reaction Ru(dmpd)2(g) + 28 N2O(g) → Ru(s) + 14 CO2(g) + 11 H2(g) + 28 N2(g), dmpd: 2,4-dimethylpentadienyl by r2SCAN+rVV10//rev-vdW-DF2 (remark: this method missed its lab check, putting depositions too far uphill) => electronic contribution to the reaction energy -64.21 eV, ΔG at 200 °C with each gas at 1 bar -83.38 eV, ΔG at 300 °C with each gas at 1 bar -86.70 eV, ΔG at 400 °C with each gas at 1 bar -90.10 eV
reaction NiCp(NO)(g) + 6 SiH2Cl2(g) → NiSi2(s) + CpH(g) + 4 SiHCl3(g) + 7/2 H2(g) + NO(g) by r2SCAN+rVV10//rev-vdW-DF2 (remark: this method missed its lab check, putting depositions too far uphill) => electronic contribution to the reaction energy -0.77 eV, ΔG at 200 °C with each gas at 1 bar -2.04 eV, ΔG at 300 °C with each gas at 1 bar -2.27 eV, ΔG at 400 °C with each gas at 1 bar -2.52 eV
reaction Ti(CH3CH(CH3)O)4(g) + 3 SiH3Cl(g) → TiSi2(s) + SiHCl3(g) + 4 CH3C(CH3)O(g) + 6 H2(g) by r2SCAN+rVV10//rev-vdW-DF2 (remark: this method missed its lab check, putting depositions too far uphill) => electronic contribution to the reaction energy 5.65 eV, ΔG at 200 °C with each gas at 1 bar 0.27 eV, ΔG at 300 °C with each gas at 1 bar -0.68 eV, ΔG at 400 °C with each gas at 1 bar -1.63 eV
net ALD reaction Mo(PF3)6(g) + 2/3 Si3H8(g) → MoSi2(s) + 8/3 H2(g) + 6 PF3(g) by rev-vdW-DF2 (remark: this method missed its lab check, putting depositions too far uphill) => electronic contribution to the reaction energy 1.14 eV, ΔG at 200 °C with each gas at 1 bar -4.18 eV, ΔG at 300 °C with each gas at 1 bar -5.18 eV, ΔG at 400 °C with each gas at 1 bar -6.16 eV